At the DFT-r2SCAN level, wurtzite ZnO shows a phonon f_max of 17.3 THz and an angle-averaged longitudinal acoustic (LA) velocity of 6.06 km s⁻¹. According to r2SCAN with semicore states, an O atom (bonded to 4 In at 2.09 to 2.27 Å) in amorphous phase of In-Ga-Zn-O with 10:1:1 cation stoichiometry (defect-free, melt-quenched sample 4) (remark: such values missed their lab check; a learned potential made the glass) has a ¹⁷O C_Q of -1.69 MHz.